Q: What does rVV10 give for Mn₂GeBr₆ [C2/m]?
A: The lowest optical phonon at the zone centre (negative if imaginary) is 40.25 cm⁻¹.

Q: What does vdW-DF-cx give for ordered Ta₀.₂₅Nb₀.₇₅N [Amm2]?
A: The calculated gap between filled and empty levels is 0.000 eV.

Q: What does PET-MAD-S 1.6 (machine-learned potential) give for Lu substituting for Y (12-fold site) in Y₄O [Pm3̄m] (1 in 32)?
A: The substitution energy is -0.12 eV.

Task: estimate the DFT (r2SCAN) result for the (001) surface of PdTeI [P42/mmc] (11.2 Å film).
Answer: surface energy 0.14 J/m2

Q: What does MS0 give for TaCo₄ [I4/m]?
A: The density of states within about 0.4 eV of the Fermi level is 0.730 states/eV per atom, the spin polarisation near the Fermi level is -44.18 % and the largest spin moment on one atom is 1.523 μB.

Q: What does MACE-MPA-0 (machine-learned potential) give for neutral interstitial O in silver aluminate (AgAlO₂) [I4̄2d] (32-atom cell, from the pure elements)?
A: The defect formation energy is 0.84 eV.

Task: estimate the DFT (PBEsol) result for SnGe₄C [Cm].
Answer: volume 20.2 Å³/atom

Task: estimate the DFT (r2SCAN) result for the (001) surface of MgLa2 [Cmcm] (8.6 Å film).
Answer: mean distance to the nearest neighbour 3.413 Å and shortest distance between two atoms 3.339 Å